Computed values

Li5PO5 (C2/m) was studied in RPA@r²SCAN, where its enthalpy of formation equals -2.17 eV per atom.

Within HSE06, Ni3IrHf4 (R-3m) (remark: doubtful: it includes the strain energy of another functional's geometry) is found to have an enthalpy of formation of -0.55 eV per atom.

Within r2SCAN, AlLuZnSe4 (I-4) is found to have an enthalpy of formation of -1.22 eV per atom.

Within PBEsol, Sr2IrO4 (I4/mmm) (remark: doubtful) is found to have an enthalpy of formation of -2.03 eV per atom.

Zn2Ni5Cu (I4/mmm) was studied in PBEsol, where its enthalpy of formation equals -0.12 eV per atom.

PtYCd2 (Cmcm) was studied in PBEsol, where its enthalpy of formation equals -0.65 eV per atom.

CoAuAgSn2 (P3m1) (spins ferromagnetic) was studied in PBEsol, where its enthalpy of formation equals 0.02 eV per atom.

Within r2SCAN, Sn4Ag (Ccce) is found to have an enthalpy of formation of 0.15 eV per atom.

ScPb2O3F (P4/nmm) was studied in SevenNet-l3i5 (machine-learned potential), where its enthalpy of formation equals -2.19 eV per atom.

Within LDA, NbMoS2Se2 (R3m) (remark: doubtful: it includes the strain energy of another functional's geometry) is found to have an enthalpy of formation of -0.95 eV per atom.

Within r²SCAN+D3(BJ), lead dioxide (PbO2) (I41/amd) (remark: doubtful: it includes the strain energy of another functional's geometry) is found to have an enthalpy of formation of -0.95 eV per atom. Experiment gives PbO2 (tetragonal, P42/mnm) a formation enthalpy of -277.4 kJ/mol (298 K).

Within r²SCAN+D3(BJ)+SOC, C6H4BCl3N2S (C2/m) is found to have an enthalpy of formation of -0.29 eV per atom.